Computed values

Task: estimate the PBEsol + Boltzmann transport with a constant mean free path result for GeP3 (R-3m) (r2SCAN structure) (remark: the same calculation in r2SCAN missed its lab check).
Answer: apparent Hall density at T = 295 K based on the magnitude of the average RH 2.83 ×10²² cm⁻³ and μH/λ at 295 K (mean free path λ in nm) 1.04 cm²/Vs

Task: estimate the PBEsol + Boltzmann transport with a constant mean free path result for Rh2CaP2 (I4/mmm, #139) (DFT-r2SCAN optimised crystal structure) (remark: the same calculation in r2SCAN missed its lab check; so anisotropic that a polycrystal's value can lie far from the mean).
Answer: apparent Hall density at T = 295 K based on the magnitude of the average RH 4.62 ×10²² cm⁻³ and μH/λ at 295 K (mean free path λ in nm) 0.674 cm²/Vs

Q: What does LAK + Boltzmann transport with a constant mean free path give for AlZr3N (Cmcm, #63) (after r2SCAN structural relaxation, unit cell with a < c < b) (remark: the same calculation in r2SCAN missed its lab check; so anisotropic that a polycrystal's value can lie far from the mean)?
A: The apparent Hall density at T = 295 K based on the magnitude of the average RH is 1.15 ×10²² cm⁻³ and the μH/λ at 295 K (mean free path λ in nm) is 3.39 cm²/Vs.

Task: estimate the r2SCAN + Boltzmann transport with a constant mean free path result for gamma-platinum dibismuthide (DFT-r2SCAN optimised crystal structure) (remark: this method missed its lab check; without dispersion, so weakly bound layers or chains may lie too far apart).
Answer: apparent Hall density at T = 295 K based on the magnitude of the average RH 0.774 ×10²² cm⁻³ and μH/λ at 295 K (mean free path λ in nm) 2.76 cm²/Vs

Q: What does LAK + Boltzmann transport with a constant mean free path give for L12 Pt3Zn (Pm-3m) (r2SCAN structure) (remark: the same calculation in r2SCAN missed its lab check)?
A: The apparent Hall density at T = 295 K based on the magnitude of the average RH is 9.42 ×10²² cm⁻³ and the μH/λ at 295 K (mean free path λ in nm) is 1.00 cm²/Vs.

Task: estimate the HSE06 + Boltzmann transport with a constant mean free path result for Re2Sc5C7 (Cmmm, #65) (r²SCAN geometry, c < a < b setting) (remark: the same calculation in r2SCAN missed its lab check; so anisotropic that a polycrystal's value can lie far from the mean).
Answer: apparent Hall density at T = 295 K based on the magnitude of the average RH 1.06 ×10²² cm⁻³ and μH/λ at 295 K (mean free path λ in nm) 2.08 cm²/Vs

Task: estimate the HSE06 + Boltzmann transport with a constant mean free path result for Ta4AlC3 (P63/mmc) (r2SCAN structure) (remark: the same calculation in r2SCAN missed its lab check).
Answer: apparent Hall density at T = 295 K based on the magnitude of the average RH 0.915 ×10²² cm⁻³ and μH/λ at 295 K (mean free path λ in nm) 3.80 cm²/Vs

Q: What does r2SCAN+SOC + Boltzmann transport with a constant mean free path give for HfNiAl (P-62m) (r2SCAN structure) (remark: the same calculation in r2SCAN missed its lab check; so anisotropic that a polycrystal's value can lie far from the mean)?
A: The apparent Hall density at T = 295 K based on the magnitude of the average RH is 0.258 ×10²² cm⁻³.